[PBEsol on HSE06 geometries] Si3N4/Si(001) interface, interstitial H (charge -1; 1.0 Å into the Si from the interface; nearest its centre are H at 0.0 Å, Si at 1.5 Å and N at 2.2 Å) in a stack (remark: atoms' shifts narrowly missed their lab check; one small model of the interface): initial-state Si 2p binding-energy shift caused by the defect (one atom 1.5 Å from the defect's centre) = -0.26 eV, initial-state N 1s binding-energy shift caused by the defect (one atom 2.2 Å from the defect's centre) = 0.20 eV, initial-state Si 2p binding-energy shift caused by the defect (one atom 2.3 Å from the defect's centre) = -0.61 eV, initial-state N 1s binding-energy shift caused by the defect (one atom 2.5 Å from the defect's centre) = 0.71 eV, initial-state Si 2p binding-energy shift caused by the defect (one atom 2.6 Å from the defect's centre) = 0.33 eV, initial-state N 1s binding-energy shift caused by the defect (one atom 2.8 Å from the defect's centre) = -0.19 eV